{"compound": "PdNiGe2", "space_group": "Pmn21", "method": "DFT-r2SCAN", "remark": "doubtful: it includes the strain energy of another functional's geometry", "formation energy from the elements [eV/atom]": -0.30}
{"compound": "Ru2CoAl3(100) slab", "space_group": "Cmmm", "system": "6.2 Å thick", "method": "DFT-r2SCAN", "work function Φ [eV]": 4.77}
{"compound": "LaIrP(110) slab", "space_group": "I41md", "system": "5.8 Å thick", "method": "DFT-PBEsol", "γ_surf [J m⁻²]": 1.23}
{"compound": "PbFCl-type SrFCl", "method": "DFT-PBE", "calculated band gap [eV]": 5.94}
{"compound": "SiGeN2O(100) slab", "space_group": "P21", "system": "4.8 Å thick", "method": "DFT (LDA)", "ionization potential (IP) [eV]": 7.14}
{"compound": "In3P2As", "space_group": "Cm", "method": "DFT-PBE", "remark": "doubtful: it includes the strain energy of another functional's geometry", "formation energy from the elements [eV/atom]": -0.23}
{"compound": "Mo2S3Se", "space_group": "Cm", "system": "2D sheet, 2 monolayers", "method": "DFT (LDA)", "remark": "doubtful", "E_vac − E_CBM [eV]": 4.84}
{"compound": "In2AlP3", "space_group": "P-3m1", "method": "DFT-PBEsol", "electronic DOS in a window of about ±0.2 eV centered on the Fermi energy [states/eV per atom]": 0.480}
{"compound": "Bi2Sb4Se6Te3", "space_group": "C2/m", "method": "PET-OMat-S+D3(BJ) (machine-learned potential)", "arithmetic mean of the Voigt and Reuss shear moduli [GPa]": 17.91, "VRH-averaged elastic modulus E [GPa]": 46.01, "Poisson's ratio (Voigt–Reuss–Hill average)": 0.285}
{"compound": "Mg2CdZn3O6", "space_group": "P31m", "method": "DFT-PBE", "me* [m_e]": 0.21}
{"compound": "Hf2Sn2Se3S5", "space_group": "Cm", "system": "2D sheet, 2 monolayers", "method": "DFT-PBE", "remark": "doubtful", "work function Φ [eV]": 6.32}
{"compound": "SnMoS4", "space_group": "Cm", "system": "2D sheet, 2 monolayers", "method": "PBE+D3(BJ)", "average nearest-neighbor distance ⟨dNN⟩ [Å]": 2.444, "out-of-plane distance between the outermost atoms [Å]": 8.877, "average spacing between neighboring layers [Å]": 5.716}